compound & space group & method & theoretical electronic band gap [eV] \\
\hline
Ga1 O3 Sc1 & P6$_{3}$cm & DFT-HSE06 & 4.99 \\
AlGeSe & R-3m & DD-r2SCANH with spin-orbit coupling & 1.67 \\
Ca1 I4 Mn1 & C2/m & DFT-HSE06 & 3.86 \\
Al31 As24 Os1 Sb8 & Cm & DFT-HSE06 & 0.71 \\
ordered Hg$_{0.25}$Zn$_{0.75}$O & Pmn2$_{1}$ & DFT-HSE06 & 1.23 \\
CsCu2VSe4 & Ama2 & r2SCANh & 1.73 \\
YGa15As12P4 & R3m & r2SCANh & 1.74 \\
Bi1 S6 Y3 & P2$_{1}$/m & DD-r2SCANH with spin-orbit coupling & 2.27 \\
Ag1 Au2 Pd8 & C2/m & DFT-r2SCAN & 0.00 \\
NaGe2N3 & Cmc21 & evGW0 & 4.68 \\
ScHf5N6 & C2/m & DFT-r2SCAN & 0.00 \\
Li2CuAl2 & R-3m & DFT-r2SCAN & 0.00 \\
O16 Pt1 Si7 & C2 & DFT-r2SCAN & 0.76 \\
ilmenite-type ZnGeO3 & R-3 & DFT-HSE06 & 4.49 \\
zirconium orthogermanate & I4$_{1}$/a & DD-RSH-CAM with spin-orbit coupling & 6.96 \\
MnGa2F6 & C2/c & DFT-HSE06 & 5.31 \\
Ag2 Ge1 Hg1 S1 Se3 & Pmn2$_{1}$ & DFT-HSE06 & 0.83 \\
Ga2 O5 Sr2 & Pbca & DFT-HSE06 & 4.82 \\
NaHgAsO4 & Cmcm & DFT-HSE06 & 2.33 \\
Na8 O18 Si7 & R$\bar{3}$m & r2SCAN+rVV10 & 5.35 \\
Hf3 In1 N1 & Cmcm & DFT-PBEsol & 0.00 \\
O32 Si1 Zr15 & P1 & DFT-r2SCAN & 4.35 \\
In1 S3 Sb1 & Cmc2$_{1}$ & DD-RSH-CAM with spin-orbit coupling & 1.14 \\
Ag1 Bi1 O1 Te1 & P4/nmm & r2SCAN+rVV10 & 0.37 \\